Computed values

transition-state theory on rev-vdW-DF2//r²SCAN+rVV10 predicts that Mo(CO)6 adsorbed on a full inhibitor layer of HCOOH (bound by HCOOH → CHO2* + ½ H2; 5.6 per nm²), less one molecule per cell, on clean TiN(100) (A = 1.78 nm² per cell) (remark: not checked against measurements; its electronic state is in doubt; with estimated vibrations) has an E_a(molecular desorption, 250 °C) in the Arrhenius rate law of 0.72 eV, a log10 of the first-order rate constant for molecular desorption in s⁻¹ at 150 °C of 10.3, a log10 of the first-order rate constant for molecular desorption in s⁻¹ at 250 °C of 12.0 and a log10 of the first-order rate constant for molecular desorption in s⁻¹ at 350 °C of 13.1. r²SCAN+rVV10 predicts that the reaction [C2H2N3]* + Ru(EtCp)2 → EtCp* + [C2H2N3]Ru(EtCp)* (Ru(EtCp)2 = bis(ethylcyclopentadienyl)ruthenium) at a full inhibitor layer of 1,2,4-triazole (bound by triazole → C2H2N3* + ½ H2; 5.4 per nm²) on Cu(111) (clean surface) (A = 1.48 nm² per cell) (remark: not checked against measurements; from a constrained structure, not a true saddle; its electronic state is in doubt) has a transition-state energy referenced to the reactants at infinite separation of 3.56 eV and a surface reaction barrier starting from the adsorbed state of 4.31 eV. r²SCAN+rVV10 predicts that HfCl4 adsorbed on a full inhibitor layer of methanethiol (bound by MeSH + OH* → CH3S* + H2O; 3.3 per nm²), less one molecule per cell, on amorphous HfO2 with 6.7 OH per nm² (1.19 nm² cell) (remark: one patch of a glass that a learned potential made) has a shortest adsorbate–surface Cl–H distance (Cl of the adsorbate, H of the surface) of 2.10 Å, a shortest adsorbate–surface Cl–Hf distance (Cl of the adsorbate, Hf of the surface) of 3.00 Å, a shortest adsorbate–surface Hf–O distance (Hf of the adsorbate, O of the surface) of 2.10 Å, a precursor Hf height above the top non-hydrogen atom of the undisturbed layer of -1.8 Å and a net Bader charge on the adsorbed molecule of -0.10 e. transition-state theory on rev-vdW-DF2//r²SCAN+rVV10 predicts that the reaction [C4H10O3P]H* + HfCl4 → [C4H10O3P]HfCl3* + HCl at a full inhibitor layer of butylphosphonic acid (bound by BuPO3H2 → PC4H10O3* + ½ H2; 5.7 per nm²), less one molecule per cell, on bare Ru(0001) (1.57 nm² cell, gas at 10 Pa) (remark: not checked against measurements; a higher saddle may lie on the way; from a constrained structure, not a true saddle; the reference layer relaxed to a lower form; the top may be a constrained point on the way into the layer; with estimated vibrations) has a k_B T² d ln k/dT for the reaction from the adsorbed state at 250 °C of 1.38 eV, a decadic logarithm of the rate coefficient in s⁻¹ for reaction out of the adsorbed state at 250 °C of -0.9, a log k_b (base 10, backward reaction, s⁻¹) at 250 °C of -12.4 and a log10 of the reaction probability per surface collision at 250 °C of -15.5. transition-state theory on optB88-vdW//r²SCAN+rVV10 gives the reaction WF6 → WF5* + F* at a full inhibitor layer of aniline (bound by aniline → C6H6N* + ½ H2; 2.7 per nm²), less one molecule per cell, on W(110) (clean surface) (1.48 nm² slab cell, gas phase at 10 Pa) (remark: not checked against measurements; with estimated vibrations) a k_B T² d ln k/dT for the reaction from the adsorbed state at 400 °C of 0.19 eV, a decadic logarithm of the rate coefficient in s⁻¹ for reaction out of the adsorbed state at 400 °C of 11.8, a log k_b (base 10, backward reaction, s⁻¹) at 400 °C of 11.1 and a base-10 logarithm of the per-site forward rate in s⁻¹ at 400 °C, assuming no reverse reaction of 4.1. transition-state theory on r²SCAN+rVV10 gives the reaction [C2H3O2]* + MoCl5 → Cl* + [C2H3O2]MoCl4 at a full inhibitor layer of acetic acid (bound by AcOH + OH* → C2H3O2* + H2O; 3.4 per nm²), less one molecule per cell, on OH-terminated a-WO3 (4.1 OH/nm²) as a model for tungsten native oxide (1.46 nm² slab cell, gas phase at 10 Pa) (remark: not checked against measurements; from a constrained structure, not a true saddle; one patch of a glass that a learned potential made; with estimated vibrations) a log₁₀ of the net reaction rate per surface site (s⁻¹) at 250 °C, side reactions ignored of -3.0, a log₁₀ of the net reaction rate per surface site (s⁻¹) at 400 °C, side reactions ignored of -2.4 and a log₁₀ of the net reaction rate per surface site (s⁻¹) at 550 °C, side reactions ignored of -2.1. optB88-vdW//r²SCAN+rVV10 predicts that the reaction MoCl5 → MoCl4* + Cl* at a full inhibitor layer of (dimethylamino)dimethyl(3,3,3-trifluoropropyl)silane (bound by SiMe2(C2H4CF3)(NMe2) + H* → SiC5H10F3* + C2H7N; 1.8 per nm²) on amorphous Al2O3 with 7.2 OH/nm² (A = 1.11 nm² per cell) (remark: not checked against measurements; an unconfirmed saddle; one patch of a glass that a learned potential made; other bonds change too; the slab has a lower form) has a transition-state energy referenced to the reactants at infinite separation of 0.01 eV, a surface reaction barrier starting from the adsorbed state of 0.88 eV and a shift of the transition-state energy by the inhibitor, inhibited less uninhibited surface, each at its best site of 1.59 eV. RPBE//r²SCAN+rVV10 gives HfCl4 adsorbed on bare β-Mo2N(001) (A = 1.44 nm² per cell) (remark: not checked against measurements; its electronic state is in doubt; r2SCAN+rVV10's magnetism here may be an artefact; the slab has a lower form) an adsorption energy for molecular (undissociated) adsorption, negative if favourable of -1.56 eV. rev-vdW-DF2//r²SCAN+rVV10 predicts that the reaction O-[C6H11]* + Ru(EtCp)2 → O-Ru(EtCp)* + [C6H11]EtCp (Ru(EtCp)2 = bis(ethylcyclopentadienyl)ruthenium) at a full inhibitor layer of 3-hexyne (bound by hexyne + H* → C6H11*; 2.8 per nm²) on wurtzite CoO(0001) with 5.7 bridging OH per nm² (a model of cobalt's native oxide) (1.40 nm² cell) (remark: not checked against measurements; from a constrained structure, not a true saddle; this method nearly closes the oxide's gap) has a transition-state energy referenced to the reactants at infinite separation of 5.81 eV and a surface reaction barrier starting from the adsorbed state of 6.38 eV. ωB97M-V//r²SCAN+rVV10 gives the reaction O-H* + Al(iBu)3 → O-Al(iBu)2* + isobutane (Al(iBu)3 = triisobutylaluminium) at a full inhibitor layer of (dimethylamino)trimethylsilane (bound by SiMe3(NMe2) + H* → SiC3H9* + C2H7N; 2.8 per nm²), less one molecule per cell, on amorphous SiO2 with 4.1 OH per nm² (1.45 nm² cell) (remark: not checked against measurements; one patch of a glass that a learned potential made; the slab has a lower form) a transition-state energy referenced to the reactants at infinite separation of -0.46 eV, a surface reaction barrier starting from the adsorbed state of 0.77 eV, a shift of the transition-state energy by the inhibitor, inhibited less uninhibited surface, each at its best site of 0.49 eV, an energy of the adsorbed products relative to the separated reactants of -3.03 eV and an overall reaction energy, separated reactants to separated products of -2.54 eV. HSE06-D3(BJ)//r²SCAN+rVV10 gives the reaction Mo(MeCp)(CO)2(NO) → Mo(MeCp)(CO)(NO)* + CO (Mo(MeCp)(CO)2(NO) = dicarbonyl(methylcyclopentadienyl)(nitrosyl)molybdenum) on amorphous MoO3 with 4.1 OH per nm² (a model of molybdenum's native oxide) (1.46 nm² cell) (remark: r2SCAN+rVV10 missed its lab check on barriers; from a constrained structure, not a true saddle; its electronic state is in doubt; one patch of a glass that a learned potential made) a transition-state energy referenced to the reactants at infinite separation of -0.32 eV. transition-state theory on r²SCAN+rVV10 predicts that the reaction O-H* + HfCl4 → O-HfCl3* + HCl at a full inhibitor layer of butanethiol (bound by BuSH + OH* → C4H9S* + H2O; 5.8 per nm²), less one molecule per cell, on (0001)-oriented hexagonal La2O3 with a hydroxyl-terminated surface carrying 10.0 OH sites per nm² (1.20 nm² slab cell, gas phase at 10 Pa) (remark: not checked against measurements; from a constrained structure, not a true saddle; the separated products may be too high; the slab has a lower form; the surface has many forms, and lower ones may exist; the true top may be higher; with estimated vibrations) has a log₁₀ of the net reaction rate per surface site (s⁻¹) at 150 °C, side reactions ignored of -0.4, a log₁₀ of the net reaction rate per surface site (s⁻¹) at 250 °C, side reactions ignored of -0.4 and a log₁₀ of the net reaction rate per surface site (s⁻¹) at 350 °C, side reactions ignored of -0.4. transition-state theory on rev-vdW-DF2//r²SCAN+rVV10 predicts that the reaction MoCl5 → MoCl4* + Cl* at a full inhibitor layer of CF3C2H4SH (bound by CF3C2H4SH → C3H4SF3* + ½ H2; 5.9 per nm²) on Mo(110) (clean surface) (1.54 nm² slab cell, gas phase at 10 Pa) (remark: not checked against measurements; from a constrained structure, not a true saddle; the top may be a constrained point on the way into the layer; with estimated vibrations) has a decadic logarithm of the rate coefficient in s⁻¹ for reaction out of the adsorbed state at 400 °C of -31.3. transition-state theory on rev-vdW-DF2//r²SCAN+rVV10 gives the reaction [C2H4S2]H* + Hf(NMe2)4 → [C2H4S2]Hf(NMe2)3* + HNMe2 (Hf(NMe2)4 = tetrakis(dimethylamido)hafnium) at a full inhibitor layer of 1,2-ethanedithiol (bound by ethanedithiol + NH2* → C2H5S2* + NH3; 3.4 per nm²), less one molecule per cell, on amorphous Si3N4 film surface with NH2 and NH site densities of 4.3 and 4.3 nm⁻², respectively (1.16 nm² slab cell, gas phase at 10 Pa) (remark: not checked against measurements; its edge-sharing tetrahedra may be unusually reactive; one patch of a glass that a learned potential made; the reference layer relaxed to a lower form; the slab has a lower form; with estimated vibrations) a k_B T² d ln k/dT for the reaction from the adsorbed state at 250 °C of 0.22 eV, a decadic logarithm of the rate coefficient in s⁻¹ for reaction out of the adsorbed state at 250 °C of 11.0, a log k_b (base 10, backward reaction, s⁻¹) at 250 °C of 8.7 and a log10 of the reaction probability per surface collision at 250 °C of -2.5. HSE06-D3(BJ)//r²SCAN+rVV10 gives the reaction Ru(C6H6)* + H2 → Ru(H2)* + C6H6 (with the co-reactant's H-H bond parted) on hydroxylated monoclinic ZrO2(-111), with 4.5 bridging OH per nm², carrying the product of Ru(C6H6)(chd) → Ru(C6H6)* + chd (A = 1.33 nm² per cell) (remark: not checked against measurements; a lower path may exist) a surface reaction barrier starting from the adsorbed state of 0.63 eV and a transition-state energy referenced to the reactants at infinite separation of 0.44 eV.